* InGaZnO4 with an amorphous structure, In atom (bonded to 5 O; 3.50 Å from the defect) at an O vacancy holding two H (charge 0; as two H on metals; the missing O was bonded to 1 In, 1 Ga and 1 Zn; nearest metals Ga at 1.8 Å, Zn at 2.2 Å, In at 2.3 Å, Zn at 2.8 Å and Ga at 3.6 Å): LAK on r2SCAN geometries (remark: such values missed their lab check, which had only other elements; a learned potential made the glass; includes a lasting rearrangement of the glass) quadrupole coupling constant C_Q of ¹¹⁵In 210 MHz